Al2Hf6N(111) slab (Fm-3m), 10.0-Å-thick slab by r2SCAN meta-GGA -> workfunction 4.2 eV
FePd3(11-20) slab (R-3m), 5.4-Å-thick slab by PBEsol+SOC -> workfunction 4.8 eV
AgAu2Zn(110) slab (P4/mmm), 10.4-Å-thick slab by HSE06 hybrid DFT (remark: doubtful) -> workfunction 4.5 eV
Hf2Rh3Zr3(100) slab (Immm), 6.8-Å-thick slab by DFT (PBEsol) -> workfunction 3.8 eV
PdTa3(100) slab (Cmmm), 5.2-Å-thick slab by DFT (PBEsol) -> workfunction 4.0 eV
AsC2Hf4Se(11-20) slab (P-6m2), 5.1-Å-thick slab by DFT (PBEsol) -> workfunction 3.8 eV
PdPtSi4(11-20) slab (R-3m), 4.1-Å-thick slab by MS-B86bl -> workfunction 4.4 eV
Ge2LaNiRu(100) slab (I-4m2), 8.1-Å-thick slab by optB88-vdW (remark: doubtful: the cells may differ in a second way, such as a distortion that only some of them made, so their differences needn't come from the stated change) -> workfunction 3.9 eV
HfPt7 (I4/mmm), (100) surface, 7.9 Å film by r2SCAN+SOC -> workfunction 5.1 eV
Cu3Zr(0001) slab (P63/mmc), 10.4-Å-thick slab by HISS -> workfunction 4.1 eV
AsCaFRu(101) slab (P4/nmm), 10.8-Å-thick slab by GAM -> workfunction 3.9 eV
Sc3PdGe3 (C2/m), (100) surface, 9.5 Å film by DFT (PBEsol) -> workfunction 3.7 eV
BIr, (100)-oriented slab, ca. 8 Å thick, outermost iridium exchanged for platinum by HSE06 hybrid DFT -> workfunction 5.2 eV
CuNi2W(110) slab (P4/mmm), 5.6-Å-thick slab by DFT (PBEsol) -> workfunction 4.8 eV
Hf2In3Ti4(100) slab (C2/m), 6.9-Å-thick slab by r2SCAN+D3(BJ) -> workfunction 3.9 eV
ordered Ti2Ge0.5Si0.5(101) slab (P4/mcc), 9.6-Å-thick slab by N12 -> workfunction 3.4 eV
In4GaTe5 (Immm), (010) surface, 6.1 Å film by HSE06 hybrid DFT -> workfunction 4.4 eV
HfPd2Pt(100) slab (I4/mmm), 5.9-Å-thick slab by HSE06 hybrid DFT -> workfunction 4.3 eV
Mg4IrCu (P4/mmm), (101) surface, 9.1 Å film by DFT (PBEsol) -> workfunction 3.2 eV
Ni2PtRu(110) slab (P4/mmm), 11.2-Å-thick slab by DFT-LDA -> workfunction 5.5 eV
SeTaTe (P3m1), 2D form, layer number N = 1 by HISS (remark: doubtful) -> workfunction 4.8 eV
Ag3In2Sn2(001) slab (C2/m), 9.6-Å-thick slab by DFT (PBEsol) -> workfunction 4.3 eV
MnAlTe4 (P2/m), sheet, 2 layers by rev-vdW-DF2+SOC -> workfunction 5.3 eV
Ag2Mg2Sn2Sr(10-10) slab (R-3m), 6.8-Å-thick slab by HSE06 hybrid DFT -> workfunction 3.8 eV